{"formula": "Li2Ti3O7", "sg": "P21/m", "xc": "r2SCAN shifted to the HSE06 gap", "zero-frequency electronic refractive index": 2.08, "ε_inf": 4.33, "optical constant n at 589 nm": 2.14, "birefringence Δn at long wavelengths": 0.078, "double refraction for 589 nm light": 0.088, "Abbe number": 26}
{"formula": "Tl5At2F3", "sg": "C2/m, #12", "xc": "r2SCAN shifted to the HSE06 gap + SOC", "zero-frequency electronic refractive index": 2.65, "ε_inf": 7.05, "optical constant n at 589 nm": 3.37, "birefringence Δn at long wavelengths": 0.180, "double refraction for 589 nm light": 0.419, "direct-transition absorption onset at α = 1 × 10⁴ cm⁻¹ [eV]": 2.14}
{"formula": "C8H19ClGaN", "sg": "P-1, #2", "xc": "r2SCAN+rVV10 shifted to the HSE06 gap", "zero-frequency electronic refractive index": 1.63, "ε_inf": 2.65, "optical constant n at 589 nm": 1.65, "birefringence Δn at long wavelengths": 0.039, "double refraction for 589 nm light": 0.044, "Abbe number": 52}
{"formula": "In2Zn3Te6", "sg": "R3, #146", "xc": "r2SCAN shifted to the HSE06 gap + SOC", "zero-frequency electronic refractive index": 2.88, "ε_inf": 8.30, "optical constant n at 589 nm": 3.32, "birefringence Δn at long wavelengths": 0.018, "double refraction for 589 nm light": 0.075, "direct-transition absorption onset at α = 1 × 10⁴ cm⁻¹ [eV]": 1.43}
{"formula": "Pb3Si2B6O16", "sg": "P-1, #2", "xc": "r2SCAN shifted to the HSE06 gap", "zero-frequency electronic refractive index": 1.86, "ε_inf": 3.48, "optical constant n at 589 nm": 1.89, "birefringence Δn at long wavelengths": 0.030, "double refraction for 589 nm light": 0.032, "Abbe number": 41}
{"formula": "GaFeNd3Se7", "sg": "P63, #173", "xc": "r2SCAN shifted to the HSE06 gap", "zero-frequency electronic refractive index": 2.59, "ε_inf": 6.72, "optical constant n at 589 nm": 2.75, "birefringence Δn at long wavelengths": 0.035, "double refraction for 589 nm light": 0.059, "direct-transition absorption onset at α = 1 × 10⁴ cm⁻¹ [eV]": 2.60}
{"formula": "Sn2MnO6", "sg": "P42/mnm, #136", "xc": "r2SCAN+U shifted to the HSE06 gap", "zero-frequency electronic refractive index": 2.21, "ε_inf": 4.87, "optical constant n at 589 nm": 2.31, "birefringence Δn at long wavelengths": 0.128, "double refraction for 589 nm light": 0.132, "direct-transition absorption onset at α = 1 × 10⁴ cm⁻¹ [eV]": 3.38}
{"formula": "S24AsI3", "sg": "R3m, #160", "xc": "r2SCAN+rVV10 shifted to the HSE06 gap", "zero-frequency electronic refractive index": 2.31, "ε_inf": 5.35, "optical constant n at 589 nm": 2.45, "birefringence Δn at long wavelengths": 0.453, "double refraction for 589 nm light": 0.543, "Abbe number": 12, "experiment": "refractive index 1.8636 (at 589 nm, along c)"}
{"formula": "Ag2Ba2F7", "sg": "C2/m, #12", "xc": "r2SCAN shifted to the HSE06 gap", "zero-frequency electronic refractive index": 2.38, "ε_inf": 5.67, "optical constant n at 589 nm": 1.39, "birefringence Δn at long wavelengths": 1.700, "double refraction for 589 nm light": 0.467, "direct-transition absorption onset at α = 1 × 10⁴ cm⁻¹ [eV]": 0.85}
{"formula": "CsPmMnBr6", "sg": "P312", "xc": "r2SCAN+U+rVV10 shifted to the HSE06 gap", "zero-frequency electronic refractive index": 1.74, "ε_inf": 3.04, "optical constant n at 589 nm": 1.78, "birefringence Δn at long wavelengths": 0.016, "double refraction for 589 nm light": 0.019, "Abbe number": 29}
{"formula": "Ba3O2S", "sg": "P-3m1, #164", "xc": "r2SCAN shifted to the HSE06 gap", "zero-frequency electronic refractive index": 2.03, "ε_inf": 4.13, "optical constant n at 589 nm": 2.11, "birefringence Δn at long wavelengths": 0.028, "double refraction for 589 nm light": 0.027, "Abbe number": 17}
{"formula": "C11H18N4O2S2", "sg": "P-1, #2", "xc": "r2SCAN+rVV10 shifted to the HSE06 gap", "zero-frequency electronic refractive index": 1.80, "ε_inf": 3.23, "optical constant n at 589 nm": 1.85, "birefringence Δn at long wavelengths": 0.234, "double refraction for 589 nm light": 0.305, "Abbe number": 17}
{"formula": "C14H12MnNO3", "sg": "P-1, #2", "xc": "r2SCAN+rVV10 shifted to the HSE06 gap", "zero-frequency electronic refractive index": 1.86, "ε_inf": 3.46, "optical constant n at 589 nm": 1.92, "birefringence Δn at long wavelengths": 0.134, "double refraction for 589 nm light": 0.142, "Abbe number": 18}
{"formula": "Lu2Si2O7 (lutetium pyrosilicate)", "sg": "P43212, #96", "xc": "r2SCAN shifted to the HSE06 gap", "zero-frequency electronic refractive index": 1.78, "ε_inf": 3.18, "optical constant n at 589 nm": 1.80, "birefringence Δn at long wavelengths": 0.014, "double refraction for 589 nm light": 0.014, "Abbe number": 68, "experiment": "Lu2Si2O7 (C2/m): refractive index 1.74 (Ce-doped)"}
{"formula": "RhCr2NaO8", "sg": "C2/m, #12", "xc": "r2SCAN shifted to the HSE06 gap", "zero-frequency electronic refractive index": 2.45, "ε_inf": 5.99, "optical constant n at 589 nm": 2.82, "birefringence Δn at long wavelengths": 0.226, "double refraction for 589 nm light": 0.606, "direct-transition absorption onset at α = 1 × 10⁴ cm⁻¹ [eV]": 2.32}
{"formula": "C10H10N4O2", "sg": "P-1, #2", "xc": "r2SCAN+rVV10 shifted to the HSE06 gap", "zero-frequency electronic refractive index": 1.89, "ε_inf": 3.58, "optical constant n at 589 nm": 2.02, "birefringence Δn at long wavelengths": 0.661, "double refraction for 589 nm light": 0.877, "direct-transition absorption onset at α = 1 × 10⁴ cm⁻¹ [eV]": 3.22}
{"formula": "Mg3CuCl8", "sg": "C2/m, #12", "xc": "r2SCAN+rVV10 shifted to the HSE06 gap", "zero-frequency electronic refractive index": 1.76, "ε_inf": 3.09, "optical constant n at 589 nm": 1.81, "birefringence Δn at long wavelengths": 0.102, "double refraction for 589 nm light": 0.132, "Abbe number": 12}
{"formula": "TaNaTeO6", "sg": "P-31c, #163", "xc": "r2SCAN shifted to the HSE06 gap", "zero-frequency electronic refractive index": 1.88, "ε_inf": 3.52, "optical constant n at 589 nm": 1.91, "birefringence Δn at long wavelengths": 0.157, "double refraction for 589 nm light": 0.173, "Abbe number": 33}
{"formula": "YOI (yttrium oxyiodide)", "sg": "P4/nmm, #129", "xc": "r2SCAN shifted to the HSE06 gap + SOC", "zero-frequency electronic refractive index": 2.12, "ε_inf": 4.50, "optical constant n at 589 nm": 2.19, "birefringence Δn at long wavelengths": 0.121, "double refraction for 589 nm light": 0.137, "Abbe number": 25}
{"formula": "C15H12BrClN2O3", "sg": "Cc, #9", "xc": "r2SCAN+rVV10 shifted to the HSE06 gap", "zero-frequency electronic refractive index": 1.88, "ε_inf": 3.55, "optical constant n at 589 nm": 1.98, "birefringence Δn at long wavelengths": 0.520, "double refraction for 589 nm light": 0.656, "Abbe number": 9.5}
{"formula": "NaSr2SbBr8", "sg": "P2/m", "xc": "r2SCAN+rVV10 shifted to the HSE06 gap", "zero-frequency electronic refractive index": 1.96, "ε_inf": 3.84, "optical constant n at 589 nm": 2.05, "birefringence Δn at long wavelengths": 0.033, "double refraction for 589 nm light": 0.029, "Abbe number": 13}
{"formula": "Am3TaO6", "sg": "P21/c", "xc": "r2SCAN shifted to the HSE06 gap", "zero-frequency electronic refractive index": 3.30, "ε_inf": 10.9, "optical constant n at 589 nm": 2.73, "birefringence Δn at long wavelengths": 0.698, "double refraction for 589 nm light": 0.682, "direct-transition absorption onset at α = 1 × 10⁴ cm⁻¹ [eV]": 0.96}
{"formula": "ScCoKCl6", "sg": "C2, #5", "xc": "r2SCAN+U+rVV10 shifted to the HSE06 gap", "zero-frequency electronic refractive index": 1.74, "ε_inf": 3.01, "optical constant n at 589 nm": 1.77, "birefringence Δn at long wavelengths": 0.026, "double refraction for 589 nm light": 0.030, "Abbe number": 33}
{"formula": "BaRbPS4", "sg": "Pnma, #62", "xc": "r2SCAN+rVV10 shifted to the HSE06 gap", "zero-frequency electronic refractive index": 2.06, "ε_inf": 4.23, "optical constant n at 589 nm": 2.12, "birefringence Δn at long wavelengths": 0.023, "double refraction for 589 nm light": 0.032, "Abbe number": 22}